Simulation summary

Formula; Space group; System; Method; Remark; Result
CaRhSi; P4/nmm; -; PBEsol; -; formation energy per atom -0.87 eV/atom
AgCd₂BO₄; I4̄2m; at the lattice parameters of AgZn₂BO₄; r2SCAN; -; "average nearest-neighbor distance 1.692 Å; ⟨dNN⟩ (Cd site, 4-fold coordination) 2.053 Å"
AuInSn; P6₃mc; -; SCAN+rVV10; -; "mean density of states in a window of roughly ±0.2 eV centred on EF 0.408 states/eV per atom; relative energy vs. the F4̄3m polymorph 75.46 meV/atom"
VNiGa; I4mm; -; r2SCAN; -; "crystallographic density Dx 8.010 g/cc; average nearest-neighbor distance 2.507 Å; unit cell dimension a 2.676 Å; c-axis lattice parameter 10.38 Å; ⟨dNN⟩ (Ni site, 14-fold coordination) 2.707 Å"
HfTaN; Cmmm; -; r2SCAN-L; -; atomic volume 14.4 Å³/atom
B2NP; Pmc21; -; GFN1-xTB (tight binding); -; lowest q = 0 optical phonon frequency ν_opt (minus sign if imaginary) 241.9 cm⁻¹
Mo₃Cr; Pm3̄n; -; PBEsol+SOC; -; mean density of states in a window of roughly ±0.2 eV centred on EF 0.654 states/eV per atom
La₄O₄TeS; Cmmm; -; MVS; doubtful; conduction-band effective mass 0.87 m₀
ordered HgS₀.₇₅Se₀.₂₅; I4/mmm; -; r2SCAN; -; "crystallographic density Dx 9.355 g/cc; average nearest-neighbor distance 2.748 Å; unit cell dimension a 5.596 Å; c-axis lattice parameter 11.08 Å; ⟨dNN⟩ (Hg site, 6-fold coordination) 2.789 Å"
titanium(III) nitride; -; +0.5% (001) biaxial strain; PBEsol; -; "in-plane ρλ product 6.023 10⁻¹⁶ Ω m²; bulk resistivity × MFP, c direction 5.936 10⁻¹⁶ Ω m²; elastic strain energy 1.068 meV/atom; average of the two in-plane principal stresses (tension taken as positive) 3.575 GPa"
lithium tetraselenophosphate; P4̄3m; -; PBEsol; -; total (electronic + ionic) dielectric constant 4.2
CsI2; C2/m; +6.75% shear strain between [010] and [100]; HSE06; -; "computed smallest direct gap 2.637 eV; elastic strain energy 2.042 meV/atom; shear stress component 0.164 GPa"